First-principles data

Within optB88-vdW//rev-vdW-DF2, adsorbed IrF6 on Ir(111) with preadsorbed NH at 5.8 per nm² (1.03 nm² cell) (remark: the same calculation in rev-vdW-DF2 missed its lab check on clean surfaces; the layer rearranges into a higher form than its reference, and a lower one may exist) is found to have a surface binding energy of the adsorbate, Eb (negative if bound) of -3.53 eV and a change in adsorbate binding energy from the clean surface (positive = weakened, negative = strengthened) of -1.00 eV.
InEt3 adsorbed on amorphous InGaZnO4 with 6.9 OH per nm² (coverage 0.86 per nm², intact) was studied in r2SCAN+rVV10 (remark: not checked against measurements; one small patch, and a learned potential made the glass; the surface is metastable, as it has a lower form), where its adsorption energy, negative when adsorption is favourable equals -1.56 eV.
O3 adsorption on chlorinated monoclinic HfO2(-111) bearing 2.3 μ1-Cl and 6.9 μ2-Cl per nm² (coverage 0.76 per nm², intact) was studied in r2SCAN+rVV10 (remark: not checked against measurements; at best metastable, as a reacted form is lower in r2SCAN+rVV10), where its adsorption energy, negative when adsorption is favourable equals -0.27 eV.
Within RPA@PBEsol//r2SCAN+rVV10, CO on pristine freestanding graphene (coverage 0.77 per nm², intact) is found to have an adsorption energy, negative when adsorption is favourable of -0.09 eV.